We ran r²SCAN+rVV10 on the 121Sb Mössbauer effect in rhombohedral SbAs3 (R-3m) and found that its Sb isomer shift δ (vs. InSb) is -3.19 mm/s, its nuclear quadrupole coupling constant of antimony is 1.75 mm/s, its EFG tensor eigenvalue Vzz for Sb is -3.99 ×10²¹ V/m² and its (Vxx − Vyy)/Vzz at the Sb site is 0.00.
We ran r²SCAN+rVV10 on the 121Sb Mössbauer effect in trigonal SrZn2Sb2 (P-3m1) and found that its Sb isomer shift δ (vs. InSb) is 1.34 mm/s, its nuclear quadrupole coupling constant of antimony is 2.35 mm/s, its EFG tensor eigenvalue Vzz for Sb is -5.35 ×10²¹ V/m² and its (Vxx − Vyy)/Vzz at the Sb site is 0.00.